{"compound": "the reaction CNH2* → CNH* + H* on Co(0001)", "method": "rev-vdW-DF2", "remark": "not checked against measurements", "reaction energy (each species adsorbed separately) [eV]": 0.19}